Computed values

crystal & space group & case & method & remark & result \\
\hline
Ni$_3$TiSi$_4$ & Pmc2$_1$ & neutral Si vacancy (site 4 of 4), 32-atom cell & r²SCAN & - & electronic density of states near the Fermi level (within about 0.4 eV) 0.411 states/eV per atom \\
chalcopyrite AgAlSe2 & I-42d & Co substituting for Al, 25% Co & WC & doubtful: the moment doesn't fit the electron count, so bands are partly filled on this k-mesh & total spin moment per cell 2.693 μB; maximum local spin moment 1.968 μB \\